Task: estimate the r2SCAN+rVV10 result for MeSH adsorbed on bare Cu(111) (molecular adsorption, coverage 1.14 nm⁻²).
Answer: min. d(S–Cu), adsorbate S to surface Cu 2.31 Å, largest change in d(S–C) from the free to the adsorbed molecule 0.007 Å, largest change in d(S–H) from the free to the adsorbed molecule 0.006 Å and largest change in d(C–H) from the free to the adsorbed molecule 0.002 Å